Calculated properties

DD-PBE0 on HSE06 geometries run on monoclinic ZrO2, Si dopant on a Zr site paired with a Si dopant on a Zr site, charge +1, spin 1/2, about C1 symmetry, nucleus: O with 4 Zr at 2.15 to 2.37 Å, 2.5 Å from the atom with the most spin finished: isotropic ¹⁷O hyperfine coupling a = -13.9 MHz, axial ¹⁷O hyperfine coupling b (A∥ = a + 2b) = -7.20 MHz, quadrupole coupling eQVzz/h of ¹⁷O = -0.85 MHz, net spin on the atom (in its Voronoi cell) = 0.041 electrons